Computed values

Within WC, Pt7Ni [Fm-3m, No. 225] (remark: doubtful) is found to have a net magnetic moment of 0.23 μB per atom. Within mBEEF, HfV2SSe5 [P3m1, No. 156] is found to have a net magnetic moment of 0.23 μB per atom. Within hybrid DFT (HSE06), MnInGaTe4 [I-4, No. 82] (remark: not the ground state) is found to have a net magnetic moment of 0.71 μB per atom. VNiPt2 [P4/mmm, No. 123] was studied in rev-vdW-DF2+SOC, where its net magnetic moment equals 0.28 μB per atom.